Q: What does scalar-relativistic r2SCAN give for an isolated system of one neutral silicon atom and one neutral titanium atom (lowest-lying state found, unrestricted orbitals)?
A: The total spin squared ⟨S²⟩ at an interatomic distance of 0.15 Å is 2.02, the total spin squared ⟨S²⟩ at an interatomic distance of 0.2 Å is 2.02, the total spin squared ⟨S²⟩ at an interatomic distance of 0.25 Å is 2.01, the total spin squared ⟨S²⟩ at an interatomic distance of 0.3 Å is 2.83, the total spin squared ⟨S²⟩ at an interatomic distance of 0.35 Å is 2.00 and the total spin squared ⟨S²⟩ at an interatomic distance of 0.4 Å is 2.01.

Q: What does scalar-relativistic r2SCAN give for an isolated system of one neutral phosphorus atom and one neutral rubidium atom (lowest-lying state found, unrestricted orbitals)?
A: The total spin squared ⟨S²⟩ at an interatomic distance of 0.5 Å is 6.00, the total spin squared ⟨S²⟩ at an interatomic distance of 0.6 Å is 6.01, the total spin squared ⟨S²⟩ at an interatomic distance of 0.7 Å is 6.01, the total spin squared ⟨S²⟩ at an interatomic distance of 0.8 Å is 6.02, the total spin squared ⟨S²⟩ at an interatomic distance of 0.9 Å is 0.00 and the total spin squared ⟨S²⟩ at an interatomic distance of 1 Å is 0.00.

Task: estimate the scalar-relativistic r2SCAN result for an isolated system of one neutral hafnium atom and one neutral tungsten atom (lowest-lying state found, unrestricted orbitals).
Answer: total spin squared ⟨S²⟩ at an interatomic distance of 1.5 Å 0.00, total spin squared ⟨S²⟩ at an interatomic distance of 1.6 Å 2.01, total spin squared ⟨S²⟩ at an interatomic distance of 1.8 Å 2.02, total spin squared ⟨S²⟩ at an interatomic distance of 2 Å 2.42 and total spin squared ⟨S²⟩ at an interatomic distance of 2.2 Å 6.06

Task: estimate the scalar-relativistic r2SCAN result for an isolated system of one neutral tin atom and one neutral antimony atom (lowest-lying state found, unrestricted orbitals).
Answer: total spin squared ⟨S²⟩ at an interatomic distance of 1.4 Å 0.76, total spin squared ⟨S²⟩ at an interatomic distance of 1.5 Å 0.76, total spin squared ⟨S²⟩ at an interatomic distance of 1.6 Å 0.76, total spin squared ⟨S²⟩ at an interatomic distance of 1.8 Å 0.76, total spin squared ⟨S²⟩ at an interatomic distance of 2 Å 0.76 and total spin squared ⟨S²⟩ at an interatomic distance of 2.2 Å 0.76

Q: What does scalar-relativistic r2SCAN give for an isolated pair of neutral Co and Re atoms (lowest electronic state found, spin-unrestricted)?
A: The total spin squared ⟨S²⟩ at an interatomic distance of 1.3 Å is 2.01, the total spin squared ⟨S²⟩ at an interatomic distance of 1.4 Å is 2.01, the total spin squared ⟨S²⟩ at an interatomic distance of 1.5 Å is 6.04, the total spin squared ⟨S²⟩ at an interatomic distance of 1.6 Å is 6.04, the total spin squared ⟨S²⟩ at an interatomic distance of 1.8 Å is 6.04 and the total spin squared ⟨S²⟩ at an interatomic distance of 2 Å is 12.07.

Q: What does scalar-relativistic r2SCAN give for an isolated system of one neutral argon atom and one neutral molybdenum atom (lowest-lying state found, unrestricted orbitals)?
A: The total spin squared ⟨S²⟩ at an interatomic distance of 2 Å is 12, the total spin squared ⟨S²⟩ at an interatomic distance of 2.2 Å is 12, the total spin squared ⟨S²⟩ at an interatomic distance of 2.4 Å is 12, the total spin squared ⟨S²⟩ at an interatomic distance of 2.6 Å is 12, the total spin squared ⟨S²⟩ at an interatomic distance of 2.8 Å is 12 and the total spin squared ⟨S²⟩ at an interatomic distance of 3 Å is 12.

Task: estimate the scalar-relativistic r2SCAN result for an isolated system of one neutral lithium atom and one neutral ruthenium atom (lowest-lying state found, unrestricted orbitals).
Answer: total spin squared ⟨S²⟩ at an interatomic distance of 0.8 Å 0.75, total spin squared ⟨S²⟩ at an interatomic distance of 0.9 Å 0.76, total spin squared ⟨S²⟩ at an interatomic distance of 1 Å 0.76, total spin squared ⟨S²⟩ at an interatomic distance of 1.1 Å 0.77, total spin squared ⟨S²⟩ at an interatomic distance of 1.2 Å 0.79 and total spin squared ⟨S²⟩ at an interatomic distance of 1.3 Å 0.92

Q: What does scalar-relativistic r2SCAN give for an isolated system of one neutral fluorine atom and one neutral cadmium atom (lowest-lying state found, unrestricted orbitals)?
A: The total spin squared ⟨S²⟩ at an interatomic distance of 1.8 Å is 0.75.